At the HSE06 level, Y6Au5Sn(010) [Cmmm] (22.8 Å film) (remark: doubtful: it includes the strain energy of another functional's geometry) shows a specific surface energy of 1.02 J m-2.

At the LDA level, Ba2HgSbBi(100) [Cmc2_1] (9.8 Å film) shows an ionisation energy of 3.90 eV.

At the r2SCAN level, beryllium at the indium position in wolframite-type InVO4 (1 in 4) shows a ΔE_sub of 0.24 eV.

At the r2SCAN level, a two-dimensional structure of Mo5S3Se7 [Cm] (2 layers) (remark: doubtful) shows an ionisation energy of 5.46 eV.

At the r2SCAN level, Hf4O3N2 [C2/m] shows a DOS within ~0.4 eV of EF of 0.219 states/eV per atom and an enthalpy of mixing ΔH_mix from the I4/m end members Hf4O5 and Hf4N5 of -119.0 meV/atom.

According to SevenNet-0 (machine-learned potential), the (100) surface of Mg2Ir2Al [Immm] (5.8 Å film) has a specific surface energy of 1.36 J m-2.

At the revPBE0 level, a neutral barium-site vacancy in BaLa2Te4 [Cmcm] (28-atom cell) shows a calculated widest gap in the density of states around EF of 2.223 eV and a calculated highest occupied to lowest unoccupied eigenvalue gap of 2.223 eV.

According to rev-vdW-DF2, TiCl2I [Cmcm] has an average volume per atom of 28.1 Å³ per atom.

At the r2SCAN level, neutral interstitial tin in Pb6Sn2Se7Te [Pm] (32-atom cell) (remark: doubtful: the result may have an error that comes from the set-up or the analysis) shows a displacement d_max of the most displaced host atom of 2.730 Å.

At the LDA level, Ti5Ru3(110) [P4/mmm] (6.5 Å film) (remark: doubtful: it includes the strain energy of another functional's geometry) shows a specific surface energy of 2.71 J m-2.

According to r2SCAN, gallium at the vanadium position in VSnS2Se2 [P-3m1] (1 in 4) (remark: doubtful: it includes the strain energy of another functional's geometry) has a ΔE_sub of 1.67 eV.

According to BLYP, a slab cut parallel to the (100) plane of Fe10Si (about 10 Å thick, with Ru for the outermost Fe) has a DOS within ~0.2 eV of EF of 1.111 states/eV per atom, a spin polarization ratio near the Fermi energy of -4.71 % and a highest spin moment of any atom of 2.588 μ_B.

According to r2SCAN, the (001) surface of BaCuGa2 [Cmcm] (10.6 Å film) has a DOS within ~0.2 eV of EF of 0.425 states/eV per atom.

At the TPSS level, Cd2HgS2Te [Imm2] (remark: doubtful: the gap is so narrow that the bands may be inverted) shows a hole eff. mass (directional harmonic avg.) of 0.107 m0.

At the HSE06 level, potassium at the rubidium position in Cs3RbHg2Sn2 [Pm] (1 in 4) shows a calculated widest gap in the density of states around EF of 0.733 eV and a calculated highest occupied to lowest unoccupied eigenvalue gap of 0.733 eV.

According to BEEF-vdW, a neutral Se interstitial in NaCuMnSe2 [Cm] (30-atom cell) has a total spin moment per cell of 0.002 μ_B and a highest spin moment of any atom of 3.939 μ_B.

At the HSEsol level, a slab cut parallel to the (001) plane of MgLa3Al (about 11 Å thick ({110} on the underlying tetragonal axes), with Lu for the outermost La) shows a DOS within ~0.2 eV of EF of 0.732 states/eV per atom.

According to PBEsol, Sr2MnBiO6 [C2/m] has a calculated bandgap energy of 0.00 eV.

At the r2SCAN level, antimony at the magnesium position (site 1 of 3) in Mg3MoO6 [R3] (1 in 21) (remark: doubtful) shows a highest spin moment of any atom of 0.540 μ_B.

According to LDA, RbLiCl2(100) [Cmcm] (10.2 Å film) (remark: doubtful: it includes the strain energy of another functional's geometry) has a specific surface energy of 0.41 J m-2.

At the HSE12s level, Chevrel-phase YMo6S8 shows a DOS within ~0.4 eV of EF of 0.316 states/eV per atom.

According to MACE-MPA-0 (machine-learned potential), Ba2CaBiO6(11-20) [R-3] (9.2 Å film) has a specific surface energy of 0.71 J m-2.

According to r2SCAN, La6PtSe5 [C2/m] has a DOS within ~0.4 eV of EF of 0.597 states/eV per atom.

At the PBEsol level, a slab cut parallel to the (100) plane of CrP2 (about 7 Å thick) shows a lattice parameter along the a axis of 2.973 Å, a unit-cell parameter b of 7.004 Å, a nearest-neighbor distance averaged over all atoms of 2.297 Å and a distance between the outermost atomic planes of 5.325 Å.